| compound | system | theory | remark | binding energy Eb of the titanium 2p3/2 level with respect to the Fermi energy after calibration to one experimental line [eV] |
|---|---|---|---|---|
| bare TiSi₂ (001) substrate (C54 phase) | surface Ti atom (bonded to 8 Si, and to O of the adsorbate; 0.1 Å above the adsorbate-free surface's top heavy atom; one of 2 alike) beside reacted MoO2Cl2 (split into ClMoO2 (on Si and Ti) and Cl (on Ti)), coverage 0.64 per nm² | PBEsol ΔSCF on r2SCAN+rVV10 geometries | its lab check passed, but had no case like this; the thin slab distorts; the surface is metastable, as it has a lower form; its calibration, in a metal, may not carry over; other products may be lower | 454.14 |
| clean TiN(100) | surface Ti atom (bonded to 5 N, and to C of the adsorbate; level with the adsorbate-free surface's top heavy atom) beside intact adsorbed MeCHO, coverage 0.86 per nm² | r2SCAN ΔSCF on r2SCAN+rVV10 geometries | its lab check passed, but had no case like this; its calibration, in a metal, may not carry over | 454.99 |